Calculated properties

According to MACE-MPA-0+D3(BJ) (machine-learned potential), As₄Se₅ (P2₁/m) has an average volume per atom of 28.0 Å^3/atom. At the DFT-r2SCAN level, Al₄BSb₅ (Imm2) (remark: without LO-TO splitting) shows a highest phonon wavenumber at q = 0 (without LO–TO splitting) of 523 cm^-1. According to r²SCAN+D3(BJ)-ATM, Ca₄Cl₃FAt₄ (I4̄2m) has an average ε_∞ of 4.152, a polarization-averaged long-wavelength refractive index of 2.038 and a n_e − n_o of -0.080. At the rVV10 level, lanthanum(II) bromide (R3m) (-1.2% biaxial strain in the (0001) plane) (remark: without LO-TO splitting) shows a highest phonon wavenumber at q = 0 (without LO–TO splitting) of 182 cm^-1. According to SCAN0, B3 magnesium selenide has a calculated band gap of 4.66 eV. Measurements on it find a band gap of 4.0 eV (zincblende). At the MS2 level, CsRb₂As (Fm3̄m) shows a formation energy from the elements of -0.26 eV atom⁻¹. According to DFT-HSE06, BaIrRhC₂ (I4̄m2) has a K_0 of 134 GPa. According to rev-vdW-DF2, LuGeTe₃ (P3̄1m) has an effective mass of electrons of 0.35 m₀. At the r²SCANh+SOC level, ordered Cd₀.₇₅Hg₀.₂₅S (Cmmm) shows an average volume per atom of 20.5 Å^3/atom. At the DFT (LDA) level, molybdenum trisulphide (Imma) shows an average DOS within approximately ±0.2 eV of the Fermi level of 0.648 states/eV per atom. According to B3PW91, LaMnSbO6 (P312) (-3% biaxial strain in the (10-10) plane, other dimensions held) has a calculated band gap of 4.44 eV. According to AM05, SrCo₂Al₃ (P6/mmm) has an average volume per atom of 16.6 Å^3/atom.